Task: estimate the PET-MAD-S 1.6+D3(BJ) (machine-learned potential) result for ZnGeBr₆ in R3.
Answer: lowest optical phonon at the zone centre (negative if imaginary) 63.48 cm⁻¹

Task: estimate the PET-MAD-S 1.6+D3(BJ) (machine-learned potential) result for SnGeS₂Se₂ in C2/m.
Answer: lowest optical phonon at the zone centre (negative if imaginary) 81.09 cm⁻¹

Q: What does PBE+D3(BJ) give for ZnSiCS in R3m?
A: The lowest optical phonon at the zone centre (negative if imaginary) is 114.4 cm⁻¹.

Task: estimate the PET-OMat-S (machine-learned potential) result for RuTaN in P4/nmm.
Answer: lowest optical phonon at the zone centre (negative if imaginary) 70.17 cm⁻¹